Crystal, Space group, Case, Theory, Remark, Substitutional energy [eV]
ZnInAlTe4, I-4, "Hf substituting for In, 1 in 5", DFT-LDA, doubtful: it includes the strain energy of another functional's geometry, 0.95